First-principles data

* SnInAu (F4̄3m): DFT (LDA) formation energy -0.16 eV/atom
* Ni₈Co₃ (C2/m): DFT-HSE06 (remark: doubtful: it includes the strain energy of another functional's geometry) formation energy -0.07 eV/atom
* Mo₄W₂TaTi (R3̄m): DFT-r2SCAN formation energy -0.13 eV/atom
* PtZrGe (Pnma): PET-OMat-S (machine-learned potential) formation energy -0.99 eV/atom